Calculated properties

LAK on r2SCAN geometries run on underdense amorphous InGaZnO4 of density 4.75 g/cm³, In atom (neighbours O at 2.04, 2.11, 2.15, 2.20, 2.27 and 2.56 Å; nearest metal Ga at 2.98 Å; 4.57 Å from the defect) at an O vacancy (charge +1; the missing O was bonded to 3 In; nearest metals In at 2.0 Å, In at 2.2 Å, In at 2.3 Å, Ga at 3.3 Å and Ga at 3.7 Å) (remark: not checked against measurements; a learned potential made the glass; the isotropic part lacks core polarization; this form is never the stable one in HSE06) finished: ¹¹⁵In hyperfine tensor average (Axx + Ayy + Azz)/3 = 78.0 MHz, principal hyperfine parameter Aii of ¹¹⁵In (smallest in magnitude) = 77.0 MHz, intermediate-magnitude principal value of the ¹¹⁵In hyperfine tensor = 77.0 MHz, largest-magnitude principal value of the ¹¹⁵In hyperfine tensor = 80.0 MHz
LAK on r2SCAN geometries run on amorphous In-Ga oxide (In:Ga = 1:1), In atom (neighbours O at 2.03, 2.07, 2.08 and 2.12 Å; nearest metal In at 3.25 Å; 2.13 Å from the defect) at an O vacancy (charge +1; the missing O was bonded to 3 In and 1 Ga; nearest metals In at 1.9 Å, In at 2.1 Å, Ga at 2.4 Å, In at 2.6 Å and In at 3.8 Å) (remark: not checked against measurements; a learned potential made the glass; the isotropic part lacks core polarization; this form is never the stable one in HSE06) finished: ¹¹⁵In hyperfine tensor average (Axx + Ayy + Azz)/3 = 279 MHz, principal hyperfine parameter Aii of ¹¹⁵In (smallest in magnitude) = 256 MHz, intermediate-magnitude principal value of the ¹¹⁵In hyperfine tensor = 261 MHz, largest-magnitude principal value of the ¹¹⁵In hyperfine tensor = 319 MHz
DFT-r2SCAN run on amorphous In-Ga-Zn oxide (In:Ga:Zn = 1:2:1), In atom (neighbours O at 2.16, 2.29, 2.32, 2.39 and 2.52 Å; nearest metal Ga at 3.06 Å; 2.62 Å from the defect) with the most spin in its sphere at an O vacancy (charge +1; the missing O was bonded to 1 In, 1 Ga and 1 Zn; nearest metals Ga at 1.9 Å, Zn at 2.0 Å, In at 2.6 Å, In at 3.1 Å and Ga at 3.4 Å) (remark: not checked against measurements; a learned potential made the glass; this method's Ga and In couplings were 30 to 70% too small in two measured radicals; the isotropic part lacks core polarization; this form is never the stable one in HSE06) finished: ¹¹⁵In hyperfine tensor average (Axx + Ayy + Azz)/3 = 6941 MHz, principal hyperfine parameter Aii of ¹¹⁵In (smallest in magnitude) = 6877 MHz, intermediate-magnitude principal value of the ¹¹⁵In hyperfine tensor = 6878 MHz, largest-magnitude principal value of the ¹¹⁵In hyperfine tensor = 7067 MHz
HSE06 on r2SCAN geometries run on amorphous ternary oxide containing indium and zinc in a mole ratio of 2 to 1, In atom (neighbours O at 2.04, 2.10, 2.12, 2.21 and 2.24 Å; nearest metal In at 3.21 Å; 3.35 Å from the defect) at an O vacancy holding two H (charge +1; as two H on metals; the missing O was bonded to 3 In and 1 Zn; nearest metals In at 2.2 Å, In at 2.2 Å, In at 2.5 Å, Zn at 2.6 Å and In at 3.3 Å) (remark: a learned potential made the glass; the structure isn't a minimum in HSE06; this method's Ga and In couplings were 30 to 70% too small in two measured radicals; the isotropic part lacks core polarization; this form is never the stable one in HSE06) finished: ¹¹⁵In hyperfine tensor average (Axx + Ayy + Azz)/3 = -16.1 MHz, principal hyperfine parameter Aii of ¹¹⁵In (smallest in magnitude) = -6.5 MHz, intermediate-magnitude principal value of the ¹¹⁵In hyperfine tensor = -20.6 MHz, largest-magnitude principal value of the ¹¹⁵In hyperfine tensor = -21.0 MHz